We ran DFT (r2SCAN) on tetragonal IrNb5Ta2 (space group I4/mmm, #139) and found that its interband ε_2 at 0.5 eV is 73, its interband ε_2 at 0.75 eV is 70, its interband ε_2 at 1 eV is 51, its interband ε_2 at 1.25 eV is 42, its interband ε_2 at 1.5 eV is 35 and its interband ε_2 at 2 eV is 29.
When hexagonal Zr2Sb (space group P-62m, #189) is calculated with DFT (r2SCAN), the interband ε_2 at 0.5 eV is 42, the interband ε_2 at 0.75 eV is 36, the interband ε_2 at 1 eV is 29, the interband ε_2 at 1.25 eV is 42, the interband ε_2 at 1.5 eV is 39 and the interband ε_2 at 2 eV is 19.
When hexagonal Rh9La2B6 (space group P6/mmm, #191) is calculated with DFT (r2SCAN), the interband ε_2 at 3 eV is 10 and the interband ε_2 at 5 eV is 9.6.
When orthorhombic IrCrO4 (space group Cmmm, #65) is calculated with r2SCAN+U, the interband ε_2 at 0.5 eV is 7.2, the interband ε_2 at 0.75 eV is 12, the interband ε_2 at 1 eV is 10, the interband ε_2 at 1.25 eV is 13, the interband ε_2 at 1.5 eV is 7.9 and the interband ε_2 at 2 eV is 4.9.
When orthorhombic AlAuTa2 (space group Pmmm, #47) is calculated with DFT (r2SCAN), the interband ε_2 at 0.5 eV is 62, the interband ε_2 at 0.75 eV is 53, the interband ε_2 at 1 eV is 38, the interband ε_2 at 1.25 eV is 28, the interband ε_2 at 1.5 eV is 26 and the interband ε_2 at 2 eV is 20.
When rhombohedral Y8C3OS3 (space group R-3m, #166) is calculated with DFT (r2SCAN), the interband ε_2 at 0.5 eV is 31, the interband ε_2 at 0.75 eV is 18, the interband ε_2 at 1 eV is 6.9, the interband ε_2 at 1.25 eV is 5.1, the interband ε_2 at 1.5 eV is 3.7 and the interband ε_2 at 2 eV is 6.4.
We ran DFT (r2SCAN) on monoclinic Au2RhCa8 (space group C2/m, #12) and found that its interband ε_2 at 3 eV is 4.0 and its interband ε_2 at 5 eV is 4.9.
We ran DFT (r2SCAN) on tetragonal AlAu6Mn (space group I4/mmm, #139) and found that its interband ε_2 at 0.5 eV is 68, its interband ε_2 at 0.75 eV is 37, its interband ε_2 at 1 eV is 25, its interband ε_2 at 1.25 eV is 24, its interband ε_2 at 1.5 eV is 19 and its interband ε_2 at 2 eV is 11.
We ran DFT (r2SCAN) on orthorhombic Au4Ca2Ba (space group Immm, #71) and found that its interband ε_2 at 0.5 eV is 40, its interband ε_2 at 0.75 eV is 32, its interband ε_2 at 1 eV is 21, its interband ε_2 at 1.25 eV is 16, its interband ε_2 at 1.5 eV is 16 and its interband ε_2 at 2 eV is 14.
We ran DFT (r2SCAN) on NdAuSn (space group P63mc) and found that its interband ε_2 at 3 eV is 14 and its interband ε_2 at 5 eV is 7.6.
We ran DFT (r2SCAN) on rhombohedral In4PtPd2Ba (space group R-3m, #166) and found that its interband ε_2 at 3 eV is 8.5 and its interband ε_2 at 5 eV is 5.4.
When cubic HgTh3C (space group Pm-3m, #221) is calculated with DFT (r2SCAN), the interband ε_2 at 3 eV is 9.2 and the interband ε_2 at 5 eV is 6.9.
When cubic Al4Au4Sr3 (space group I-43m, #217) is calculated with DFT (r2SCAN), the interband ε_2 at 3 eV is 7.6 and the interband ε_2 at 5 eV is 5.5.
When CaMg8Ir4 (space group I4/mmm) is calculated with DFT (r2SCAN), the interband ε_2 at 0.5 eV is 72, the interband ε_2 at 0.75 eV is 43, the interband ε_2 at 1 eV is 25, the interband ε_2 at 1.25 eV is 16, the interband ε_2 at 1.5 eV is 14 and the interband ε_2 at 2 eV is 12.
We ran DFT (r2SCAN) on NiCu3Ga2 (space group C2/m) and found that its interband ε_2 at 3 eV is 13 and its interband ε_2 at 5 eV is 9.1.
We ran DFT (r2SCAN) on orthorhombic MoZrN2 (space group Pnma, #62) and found that its interband ε_2 at 0.5 eV is 51, its interband ε_2 at 0.75 eV is 19, its interband ε_2 at 1 eV is 15, its interband ε_2 at 1.25 eV is 12, its interband ε_2 at 1.5 eV is 11 and its interband ε_2 at 2 eV is 13.
We ran DFT (r2SCAN) on cubic SnAgCu (space group F-43m, #216) and found that its interband ε_2 at 3 eV is 17 and its interband ε_2 at 5 eV is 3.9.
When tetragonal Co2ErB2 (space group I4/mmm, #139) is calculated with DFT (r2SCAN), the interband ε_2 at 0.5 eV is 17, the interband ε_2 at 0.75 eV is 21, the interband ε_2 at 1 eV is 31, the interband ε_2 at 1.25 eV is 23, the interband ε_2 at 1.5 eV is 17 and the interband ε_2 at 2 eV is 16.
When Ti2Co3Zn (space group P4/mmm) is calculated with DFT (r2SCAN), the interband ε_2 at 0.5 eV is 33, the interband ε_2 at 0.75 eV is 25, the interband ε_2 at 1 eV is 21, the interband ε_2 at 1.25 eV is 22, the interband ε_2 at 1.5 eV is 23 and the interband ε_2 at 2 eV is 23.
When Ni2CoSe4 (space group Imma) is calculated with DFT (r2SCAN), the interband ε_2 at 3 eV is 11 and the interband ε_2 at 5 eV is 5.2.
We ran r2SCAN+rVV10 on tetragonal GaLa2SrN (space group P4/mmm, #123) and found that its interband ε_2 at 0.5 eV is 23, its interband ε_2 at 0.75 eV is 17, its interband ε_2 at 1 eV is 20, its interband ε_2 at 1.25 eV is 19, its interband ε_2 at 1.5 eV is 16 and its interband ε_2 at 2 eV is 18.
When rhombohedral ordered Sr0.75Ca0.25Pd2 (space group R3m, #160) is calculated with DFT (r2SCAN), the interband ε_2 at 3 eV is 9.9 and the interband ε_2 at 5 eV is 5.1.
When BaInGe2 (space group Pnma) is calculated with DFT (r2SCAN), the interband ε_2 at 3 eV is 16 and the interband ε_2 at 5 eV is 5.9.
When monoclinic Pt5IrSc4 (space group C2/m, #12) is calculated with DFT (r2SCAN), the interband ε_2 at 0.5 eV is 77, the interband ε_2 at 0.75 eV is 56, the interband ε_2 at 1 eV is 39, the interband ε_2 at 1.25 eV is 32, the interband ε_2 at 1.5 eV is 28 and the interband ε_2 at 2 eV is 19.
We ran DFT (r2SCAN) on monoclinic ScY3P4 (space group P2/c, #13) and found that its interband ε_2 at 0.5 eV is 0.72, its interband ε_2 at 0.75 eV is 0.64, its interband ε_2 at 1 eV is 7.2, its interband ε_2 at 1.25 eV is 11, its interband ε_2 at 1.5 eV is 13 and its interband ε_2 at 2 eV is 11.
When cubic InRhCoZr (space group F-43m, #216) is calculated with DFT (r2SCAN), the interband ε_2 at 3 eV is 16 and the interband ε_2 at 5 eV is 10.
When Nb2PdPt3 (space group Pmm2) is calculated with DFT (r2SCAN), the interband ε_2 at 0.5 eV is 31, the interband ε_2 at 0.75 eV is 26, the interband ε_2 at 1 eV is 25, the interband ε_2 at 1.25 eV is 23, the interband ε_2 at 1.5 eV is 21 and the interband ε_2 at 2 eV is 23.
When Ta4VW5 (space group P4/mmm) is calculated with DFT (r2SCAN), the interband ε_2 at 3 eV is 18 and the interband ε_2 at 5 eV is 22.
We ran r2SCAN+rVV10 on kagome Bi5Ti3Cs and found that its interband ε_2 at 0.5 eV is 29, its interband ε_2 at 0.75 eV is 9.4, its interband ε_2 at 1 eV is 8.4, its interband ε_2 at 1.25 eV is 17, its interband ε_2 at 1.5 eV is 10 and its interband ε_2 at 2 eV is 8.7.
We ran r2SCAN+rVV10 on monoclinic AuAsSe (space group Cm, #8) and found that its interband ε_2 at 0.5 eV is 0.94, its interband ε_2 at 0.75 eV is 12, its interband ε_2 at 1 eV is 24, its interband ε_2 at 1.25 eV is 25, its interband ε_2 at 1.5 eV is 22 and its interband ε_2 at 2 eV is 17.
We ran DFT (r2SCAN) on monoclinic In2Ni2Ca (space group C2/m, #12) and found that its interband ε_2 at 3 eV is 9.4 and its interband ε_2 at 5 eV is 5.8.
When NbNi6In (space group P4/mmm) is calculated with DFT (r2SCAN), the interband ε_2 at 3 eV is 18 and the interband ε_2 at 5 eV is 7.5.